Calculated properties

| Formula | Space group | System | Method | Net spin on the atom (in its Voronoi cell) [electrons] |
|---|---|---|---|---|
| monoclinic hafnia | P21/c | defect pair of a Ta atom occupying a Hf lattice site and an In atom occupying a Hf lattice site (TaHf–InHf), charge +1, spin 1/2, about C1 symmetry, nucleus: Ta with 7 O at 1.93 to 2.25 Å, part of the defect, 3.71 Å from the atom with the most spin | PBEsol on HSE06 geometries | -0.003 |
| 4H-silicon carbide | - | Ru interstitial (Ru_i), 4H polytype, charge -1, spin 1/2, about C1 symmetry, nucleus: Si with 4 C at 1.76 to 1.90 Å, 3.81 Å from the atom with the most spin | PBEsol on HSE06 geometries | 0.009 |